crystal & space group & system & method & remark & result \\
\hline
wurtzite AlN & P63mc & interstitial N, charge +1, spin 1, about Cs symmetry, nucleus: Al with 4 N at 1.90 to 1.91 Å, 2.77 Å from the atom with the most spin & DD-PBE0 on HSE06 geometries & - & quadrupole coupling constant CQ(²⁷Al) 1.10 MHz; spin density integrated over the atom's Voronoi cell 0.003 electrons \\
zinc-blende InAs & F-43m & F on As's site, neutral, F relaxed off the site, like an interstitial beside a vacancy, 1e20 defects/cm³ & PBEsol (partly with r2SCAN force constants) + T-matrix and Boltzmann transport & the same calculation in r2SCAN missed its lab check; the host's gap nearly or wholly closes in this functional; rough, as an atom is too loosely held to be harmonic & κL at 200 K 10.0 W/m-K; κL at 400 K 6.13 W/m-K; κL at 600 K 4.44 W/m-K \\